gas-phase dissociation Zr(NH2)2(NMe2)2⁻ → Zr(NH2)2(NMe2) + NMe2⁻ by ωB97M-V//ωB97X-D3(BJ) (remark: not checked against measurements; more diffuse functions might bind the anion more; the ion is at best metastable) => D(0 K) 2.75 eV
amorphous InGaZnO<sub>4</sub> (a-InGaZnO<sub>4</sub>), O atom (bonded to 4 Zn; 2.56 Å from the defect) at an O vacancy (charge +2; the missing O was bonded to 1 In, 1 Ga and 2 Zn; nearest metals Zn at 1.9 Å, Ga at 2.1 Å, Zn at 2.5 Å, In at 3.0 Å and Ga at 3.1 Å) by LAK on r²SCAN geometries (remark: such values missed their lab check; a learned potential made the glass; the sign means little, as η is near 1) => nuclear quadrupole coupling constant C_Q of ¹⁷O 2.02 MHz